[GGA-PBE] TaNb3P4 (tantalum niobium phosphide) (Pmm2): formation enthalpy = -1.01 eV atom⁻¹
[GGA-PBEsol] HfZrSi2 (hafnium zirconium silicide) (Pmc21): D(E) averaged from about 0.2 eV below to about 0.2 eV above EF = 0.251 states/eV per atom
[HSEsol] grattarolaite (Fe3PO7), -0.75% biaxial strain in the (0001) plane (remark: not the ground state): net spin moment = 1.36 μ_B/atom
[r²SCAN] EuMn2Sb2 (europium manganese antimonide) (P3m1), at 6 GPa: theoretical band gap = 0.00 eV